hexagonal MoTe2 (2H, P63/mmc) with 12.5% Ta occupancy of the Mo site (1.6×10²¹ Ta atoms/cm³), layered bulk, neutral dopants in a periodic supercell, undoped r2SCAN+rVV10 lattice parameters, without SOC by LAK on r2SCAN+rVV10 geometries (remark: the same calculation in HSE06 missed its lab check) -> rigid-band optical mass of the undoped host at the same hole density 1.38 m_0, unscreened plasma energy of the undoped host in the rigid-band approximation at the same hole concentration 1.27 eV
diamond-cubic Ge (Fd-3m, #227), Cu at a substitutional site (CuGe), most stable geometry for each charge state by hybrid DFT (HSE06) (remark: the spin is unsure) -> formation energy change ΔE_form at the VBM for defect charge -1 and a -1.5% hydrostatic change in cell volume -27 meV, formation energy change ΔE_form at the VBM for defect charge -1 and a +1.5% hydrostatic change in cell volume 23 meV, strain-induced change in formation energy of the defect in charge state -1 with the Fermi level at the valence band maximum, most favourable orientation, (001) biaxial strain of -2% -310 meV, strain-induced change in formation energy of the defect in charge state -1 with the Fermi level at the valence band maximum, most favourable orientation, (001) biaxial strain of +2% -380 meV, change in defect formation energy at -1% strain under uniaxial stress along [110] for charge state -1, most favorable orientation, Fermi level at the VBM -141 meV, change in defect formation energy at +1% strain under uniaxial stress along [110] for charge state -1, most favorable orientation, Fermi level at the VBM -93 meV
gas-phase dissociation GeMe3(NHtBu) → GeMe2(NHtBu) + CH3 by PBE0-D3(BJ)//ωB97X-D3(BJ) (remark: not checked against measurements) -> bond strength (BDE, 0 K) 3.19 eV
bare Cu(111) slab, inhibitor layer of butylamine (bound by BuNH2 → C4H10N* + ½ H2), slab cell with a surface area of 1.48 nm² by r2SCAN+rVV10 (remark: this method missed its lab check on layers' densities and losses) -> differential adsorption reaction energy per molecule, 4 → 4.7 molecules/nm² (negative = exothermic) -0.16 eV, differential adsorption reaction energy per molecule, 4.7 → 5.4 molecules/nm² (negative = exothermic) -0.09 eV
H-terminated Si(111) (one H per top Si atom) with 2.6 HF per nm² adsorbed, A = 1.15 nm² per surface cell by r2SCAN+rVV10 (remark: a rebuilt layer, which a real surface needn't reach; from a provisional projection) -> mean ICOHP in the starting surface of the silicon–silicon back bonds that remain intact, surface Si subsequently bonded to 1 added H -5.54 eV, avg. ICOHP (Si–Si back bonds, intact), after modification, surface Si bound to 1 added H -5.59 eV
dissociative (e,2e) reaction of gas-phase SiBr yielding Si⁺ and atomic Br by CCSD(T)//ωB97X-D3(BJ) (remark: not checked against measurements) -> 0 K thermochemical threshold energy 11.78 eV
HfO2 (P21/c, #14), cleavage fracture on (010) planes, isostructural with baddeleyite, a < b < c, beta = 100 deg, cleavage plane between adjacent O layers 0.08 Å apart in the bulk by DFT (r2SCAN) -> rigid decohesion energy at an opening of 1.05 Å 3.923 J m⁻², rigid decohesion energy at an opening of 1.4 Å 4.892 J m⁻², rigid decohesion energy at an opening of 1.9 Å 5.667 J m⁻², rigid decohesion energy at an opening of 2.6 Å 6.116 J m⁻², rigid decohesion energy at an opening of 3.6 Å 6.307 J m⁻², rigid separation energy in the large-separation limit 6.362 J m⁻²
Zr:HfO2 in the monoclinic P21/c structure at 50% cation substitution, the dopants filling consecutive adjacent cation planes normal to the polar phase's c axis, no external stress, supercell composition Hf16Zr16O64 by r2SCAN+rVV10 -> ⟨ε^S⟩, static relative permittivity 18.5, lowest principal static κ at fixed strain 15.1, middle eigenvalue of the static dielectric tensor at fixed strain 19.3, highest principal component of the static clamped-strain permittivity 21.1
amorphous Al2O3 with 7.2 F per nm², reaction F* + SiMe3(NMe2) → NMe2* + SiMe3F (SiMe3(NMe2) = (dimethylamino)trimethylsilane), 1.11 nm² cell by ωB97M-V//r2SCAN+rVV10 (remark: r2SCAN+rVV10 missed its lab check on barriers; one patch of a glass that a learned potential made; other bonds change too; the slab has a lower form) -> reaction barrier from the adsorbed state 1.95 eV, ΔE‡ relative to the separated reactants -0.05 eV
β-Si3N4, substitutional P impurity at the Si site adjacent to a substitutional C impurity at the N site (PSi–CN), most stable geometry for each charge state by DFT (r2SCAN) (remark: not checked against measurements) -> defect relaxation volume in charge state +1 at E_F = E_VBM 0.9 Å^3, ΔV_rel (q = +1, E_F = E_C) 3.2 Å^3
a-InGaZnO4 (cooling rate 270 K/ps), O atom (bonded to 2 In, 1 Ga and 1 Zn; 2.87 Å from the defect) at an O vacancy holding one H (charge +1; as H on metal; the missing O was bonded to 2 In and 2 Zn; nearest metals In at 1.9 Å, In at 2.4 Å, Zn at 2.8 Å, Zn at 2.8 Å and Zn at 3.0 Å) by DFT (r2SCAN) (remark: not checked against measurements; a learned potential made the glass; without the cell's charged background, about 0.2 eV higher per unit of positive charge; with the core hole its sign may differ) -> O 1s binding energy shift in the initial-state approximation, relative to the O mean in the pristine film 0.11 eV, ΔE_B(O 1s, initial state) with respect to the same site in the defect-free cell 0.35 eV
the gas-phase ion-pair formation e⁻ + RhBr → Rh⁺ + Br⁻ + e⁻ by PBE0-D3(BJ)//ωB97X-D3(BJ) (remark: not checked against measurements; an atom's spin-orbit lowering may be too small) -> 0 K thermochemical threshold energy 7.36 eV
amorphous indium gallium zinc oxide with an atomic ratio of In:Ga:Zn = 4:2:3, Zn atom (bonded to 4 O; 2.39 Å from the defect) at interstitial H (charge +1; as a hydroxyl; nearest metals Ga at 2.3 Å, Zn at 2.4 Å, Ga at 2.8 Å, In at 3.1 Å and Zn at 3.2 Å) by LAK on r2SCAN geometries (remark: such values missed their lab check; a learned potential made the glass) -> ⁶⁷Zn quadrupolar coupling constant C_Q 19.8 MHz
θ-Al2Cu (I4/mcm, #140), substitutional vanadium impurity at the Al site by DFT-PBEsol (remark: not checked against measurements) -> relaxation volume ΔV_rel -4.0 Å^3, on-site magnetic moment of the solute 1.0 Bohr magnetons, ΔM_tot (defective minus pristine cell) 1.0 Bohr magnetons, dE_f/dε for biaxial strain in the (001) plane, tension positive 18 meV/%, strain derivative of the defect formation energy under uniaxial tension along [100] 6 meV/%
the reaction RhCl(CO)* → RhCl* + CO* on Rh(111) precovered with 4.0 I per nm², 1.01 nm² cell by r2SCAN+rVV10//rev-vdW-DF2 (remark: the same calculation in rev-vdW-DF2 missed its lab check on clean surfaces' barriers; the barrier may be too high, as the path starts above the reactants' lowest state; the saddle has no imaginary mode on a rigid slab; the slab's lower magnetic state isn't used) -> forward activation barrier from the adsorbed reactant 0.68 eV, reverse activation barrier from the separately adsorbed products 0.49 eV, change in transition-state energy from the clean surface, with both energies relative to the gas 0.52 eV
TiF2 adsorbed on Al-terminated γ-TiAl(110) by rev-vdW-DF2 -> q_Bader(ads) -0.74 e, adsorption-induced work function shift Δφ for a surface area of 1.37 nm² per adsorbate -0.05 eV, highest harmonic vibrational frequency of the adsorbate 499 1/cm
gas-phase ion-pair formation e⁻ + HfCl4(thf) → HfCl3(thf)⁺ + Cl⁻ + e⁻, thf: tetrahydrofuran by ωB97M-V//ωB97X-D3(BJ) (remark: not checked against measurements) -> 0 K thermochemical threshold energy 6.94 eV
NH2⁻ formation from SiH2(NH2) by gas-phase DEA with loss of neutral SiH2 by ωB97M-V//ωB97X-D3(BJ) (remark: not checked against measurements) -> 0 K thermochemical threshold energy 2.68 eV
amorphous In-Ga-Zn oxide (In:Ga:Zn = 4:1:1), In atom (bonded to 7 O at 2.17 to 2.63 Å), defect-free, quenched sample 4 by LAK on r2SCAN geometries (remark: such values missed their lab check, which had only other elements; a learned potential made the glass; the sign means little, as η is near 1) -> ¹¹⁵In quadrupolar coupling constant C_Q 157 MHz
Mo(110) (clean surface), surface Mo atom (bonded to 10 Mo, and to Si of the adsorbate; 0.1 Å above the adsorbate-free surface's top heavy atom) beside reacted SiHCl3 (split into SiH (on Mo) and 3 × Cl (on Mo)), adsorption density 0.89 nm⁻² by PBEsol ΔSCF on r2SCAN+rVV10 geometries (remark: its lab check passed, but had no case like this; other products may be lower) -> molybdenum 3d5/2 electron binding energy below the Fermi level after calibration against a single experimental peak 227.74 eV, Mo 3d5/2 chemical shift referenced to the substrate's own Mo 3d5/2 line -0.16 eV
unpassivated Ru(0001) surface, reaction Cl* + SiMe3* → SiMe3Cl (ligand's removal by a reducing agent's fragment; following SiMe3Cl → SiMe3* + Cl*; the grafted Si is bonded to three Ru of the surface), lateral cell area of 1.01 nm² by transition-state theory on rev-vdW-DF2//r2SCAN+rVV10 (remark: not checked against measurements; a higher saddle may lie on the way; a lower path may exist; the products lie above the transition state) -> lg(k/s⁻¹) at 100 °C -10.8, lg(k/s⁻¹) at 200 °C -5.4, lg(k/s⁻¹) at 300 °C -1.9, lg(k/s⁻¹) at 400 °C 0.5
gaseous SiHClBrI, name: bromochloroiodosilane by PBE0-D3(BJ)//ωB97X-D3(BJ) -> vertical ionization potential 9.83 eV, ionization energy (adiabatic) 9.60 eV
second intermediate in the aqueous cleavage of the Si-N bond of SiF3-NHSiH3 (a cluster model of silicon nitride) by water, 3 further explicit waters, in pure water, associative path; at this point: adduct by B3LYP-D4/C-PCM -> length of the Si–N bond to the leaving group 1.737 angstrom, interatomic distance between Si and O in the new bond 1.693 angstrom, ∠(new ligand–central atom–leaving group) 123 deg
AlN (P63mc, #186), hexagonal wurtzite, one-dimensional strain perpendicular to (11-20), lateral cell dimensions kept constant by DFT-PBEsol -> true tensile stress at 1.2% strain 4.43 GPa, true tensile stress at 3% strain 10.6 GPa, true tensile stress at 6% strain 19.8 GPa, true tensile stress at 9% strain 27.6 GPa, true tensile stress at 12% strain 34.1 GPa, true tensile stress at 15% strain 39.3 GPa
parallel bilayer of MgCl2 on H-MoTe2 in AbA CaB stacking, sites labeled bottom to top, uppercase for anions and lowercase for cations, strained to the same lattice parameter by rev-vdW-DF2 (remark: not checked against measurements) -> calculated energy band gap 1.06 eV
amorphous In-Ga-Zn oxide (In:Ga:Zn = 5:1:6), O atom (bonded to 2 In and 1 Ga; 3.99 Å from the defect) at an O vacancy (charge +2; the missing O was bonded to 4 In; nearest metals In at 1.7 Å, In at 2.1 Å, In at 2.3 Å, In at 2.5 Å and Zn at 3.2 Å) by DFT (r2SCAN) (remark: not checked against measurements; a learned potential made the glass; includes a lasting rearrangement of the glass; without the cell's charged background, about 0.2 eV higher per unit of positive charge; with the core hole its sign may differ) -> O 1s binding energy shift in the initial-state approximation, relative to the O mean in the pristine film -0.29 eV, ΔE_B(O 1s, initial state) with respect to the same site in the defect-free cell -0.11 eV
the gas-phase dissociative electron attachment e⁻ + SiMe(NMe2)2 → SiMe(NMe2) + NMe2⁻ by CCSD(T)//ωB97X-D3(BJ) (remark: not checked against measurements) -> 0 K thermochemical threshold energy 1.71 eV
OH-terminated α-cristobalite SiO2(101) bearing 4.9 single Si–OH groups per square nanometer, Si atom (in SiH2; bonded to 2 H, and to O of the surface) of the adsorbed product of the step O-SiH2(NEt2)* + H → O-SiH2* + HNEt2 (earlier: SiH2(NEt2)2 binds at O-H and loses NEt2 as HNEt2), adsorption density 0.61 nm⁻² by r2SCAN on r2SCAN+rVV10 geometries (remark: the product may have lower forms) -> ground-state q_Bader(Si) 2.13 e, Bader charge on Si in the core-hole state, including the charge of the hole 1.84 e, ground-state spin moment localized on Si 0.27 Bohr magnetons, Si local magnetic moment (spin part, with core hole) 0.34 Bohr magnetons, number of electrons gained by the adsorbate on core-hole formation from Bader analysis, which overestimates the charge transfer 0.38
amorphous Ga2O3 by DFT (r2SCAN) (remark: a learned potential made the glass; this method's gaps are too narrow, to judge by measurements; larger cells give narrower gaps) -> calculated E_g including tail states 2.41 eV
polar o-phase of Hf0.5Zr0.5O2 (Pca2_1) with Sn substituting 6.25% of the cations and 1.56% of the O sites left vacant without charge compensation, fully relaxed, single Hf15Zr15Sn2O63 SQS by DFT (r2SCAN) (remark: not checked against measurements) -> B_H 189 GPa, polycrystalline shear modulus in the Hill approximation 103 GPa
short-circuited thin-film capacitor of (001)-oriented P4mm BaTiO3 contacted by the VO2 planes of two SrVO3(001) electrodes, 17-cation-layer film, BaO termination, SrVO3 (cubic perovskite) strained to the film lattice, abrupt monodomain model by r2SCAN+rVV10 (remark: not checked against measurements; carriers spilled into the film in r2SCAN+rVV10, so barriers and fields reflect a pinned band edge, not the interface) -> out-of-plane polarization at the film center normalized to the bulk value 79 %
a free-standing (101) film of 8 cation layers cut from polar orthorhombic (Pca21) ZrO2, polar axis c, at -3% biaxial strain, with 1 × (OH⁻ added on the positive face and H⁺ added on the negative face) per 35 Å² cell by r2SCAN+rVV10 (remark: not checked against measurements) -> expansion (+) or contraction (−) of the 7–8 cation layer spacing relative to bulk (numbering starts at the face the polarization points toward) -8.5 %